DFT results

TiSiC2 (P3m1), P3m1 order with 12% unlike pairs; DFT-PBE; enthalpy of formation: -0.19 eV atom⁻¹
Ge2 Ir1 Ni3 Si2 (Pm, monoclinic); revPBE; enthalpy of formation: -0.42 eV atom⁻¹
As3 Ga1 In4 Sb2 (R3m, rhombohedral); PET-MAD-S 1.6 (machine-learned potential); enthalpy of formation: -0.28 eV atom⁻¹
paraelectric LiNbO3 (R-3c); DFT-PBEsol; enthalpy of formation: -2.65 eV atom⁻¹; vs experimental value: LiNbO3 (hexagonal, R3c): formation enthalpy = -1365.2 kJ/mol (298 K)
ordered Si0.5Ge0.125Sn0.375 (Cm, monoclinic); PET-OMat-S (machine-learned potential); enthalpy of formation: 0.12 eV atom⁻¹
Al2 Ga1 In1 O6 (P-3m1, trigonal); DFT-PBEsol; enthalpy of formation: -2.42 eV atom⁻¹
MoNbN (P3m1); DFT-PBEsol; enthalpy of formation: -0.58 eV atom⁻¹
Hf2 K1 La1 O6 (P4/mmm, tetragonal); SevenNet-0+D3(BJ) (machine-learned potential); enthalpy of formation: -3.42 eV atom⁻¹
Ag1 Co1 Ga2 (Amm2, orthorhombic); DFT-PBE; enthalpy of formation: 0.03 eV atom⁻¹
S2 Se1 Te1 Zr2 (Pm, monoclinic); PBE+D3(BJ); enthalpy of formation: -1.23 eV atom⁻¹
BeCd2HgTe4 (Pm); DFT-PBEsol (remark: doubtful: it includes the strain energy of another functional's geometry); enthalpy of formation: -0.26 eV atom⁻¹
Ga3 N7 Sc3 Y1 (R3m, rhombohedral); BLYP (remark: doubtful: it includes the strain energy of another functional's geometry); enthalpy of formation: -1.12 eV atom⁻¹